Simulation summary

[PBEsol] HfTaV2O8 (C2/m): density of states within about 0.4 eV of the Fermi level = 0.493 states/eV per atom, spin polarisation near the Fermi level = 99.36 %, largest spin moment on one atom = 1.427 μB
[r2SCAN-L] Bi2Te2ICl (P3m1) (remark: doubtful: it includes the strain energy of another functional's geometry): energy of formation = -0.6 eV/atom
[optB88-vdW] HfTiZr2S8 (C2): volume = 22 Å³/atom
[WC] CaPdAgSi2 (I-4m2): density of states within about 0.2 eV of the Fermi level = 0.435 states/eV per atom
[r2SCAN+D3(BJ)] C4H12F4O2Se2Sn2 (P-1), under 0.5 GPa: mean electron mass = 1.48 m_e
[HSE06] C2H4N2NiSe4 (P21/c), cell parameters taken from C2H4N2NiS4 (remark: doubtful): hole mass (harmonic mean over directions) = 1.821 m_e
[HSEsol] Pt2ZnGe2 (P-3m1), under 8 GPa: elastic constant C33 = 336.9 GPa, elastic constant C44 = 48.81 GPa, Poisson's ratio (Hill average) = 0.400, longitudinal speed of sound in a polycrystal = 4.428 km/s, transverse speed of sound in a polycrystal = 1.809 km/s, elastic Debye temperature = 244.0 K
[r²SCAN] HfTiP (P-62m), uniaxially strained by -1% along [11-20]: reflectance at 589 nm = 61.63 %, refractive index at 589 nm = 3.106, extinction coefficient at 589 nm = 3.940, refractive index at 193 nm = 2.311, extinction coefficient at 193 nm = 2.007
[r²SCAN] CeScNi2Bi2 (P-4m2), on the lattice of LaCeNi2Bi2: largest spin moment on one atom = 0.944 μB
[PBEsol] TiW2Cu (P4mm): volume = 15 Å³/atom
[r²SCAN] CrFePt6 (P4/mmm), (110)-plane biaxial strain: +1.6%, cell clamped out of plane: mean distance to the nearest neighbour = 2.766 Å, shortest distance from Pt to its first shell of neighbours = 2.756 Å, longest distance from Pt to its first shell of neighbours = 2.814 Å
[OFR2] Cs4PtO4 (C2/m): theoretical band gap = 0.0 eV
[PBEsol] BaCaCu8P4 (C2/m), +1.5% biaxial strain in the (100) plane: volume = 16 Å³/atom
[HSE03] Mg2RhAl3 (R-3m) (remark: without LO-TO splitting): top optical phonon = 465 cm-1
[PET-OMat-S (machine-learned potential)] Y2C3N6 (C2/m) (remark: without LO-TO splitting): top optical phonon = 2084 cm-1
[HSE12] MgCu5 (P-62m): theoretical band gap = 0.0 eV
[HSE06] TiMnIrGe (F-43m): theoretical band gap = 1.2 eV
[OFR2] MnAu2Ga (Fm-3m), on the lattice of MnRh2Ga: net moment = 0.9 μB/atom
[rev-vdW-DF2] Te3As4 (R-3m), +1.5% uniaxial strain along [0001]: energy relative to the unstrained cell = 0.591 meV/atom, uniaxial stress, positive in tension = 0.495 GPa
[vdW-DF2] PdRu6Sn4 (P3m1), under 3 GPa: net moment = 0.2 μB/atom
[HSE06] Mg4HgPbSe4Te2 (Cm), (010)-plane biaxial strain: -1.5%: volume = 30 Å³/atom
[r²SCAN] Mg4SeSTe2 (Aem2): volume = 29 Å³/atom
[PBEsol] Ba2PdNiSb2 (P-6m2), -1.2% biaxial strain in the (0001) plane: volume = 28 Å³/atom
[MACE-MPA-0 (machine-learned potential)] TiGeSe4O12 (P-1): lowest optical phonon at the zone centre (negative if imaginary) = 62.88 cm⁻¹